First-principles data

Compound & System & Functional & Remark & Shortest bond from adsorbate S to surface Zn [Å] & Largest change in S-C bond length on adsorption [Å] \\
\hline
EtSH adsorbed on fluorinated wurtzite ZnO(10-10), with 11.9 F per nm² & coverage 0.75 per nm², intact & r2SCAN+rVV10 & the surface is metastable, as it has a lower form; a bond of the surface opens & 2.33 & 0.019 \\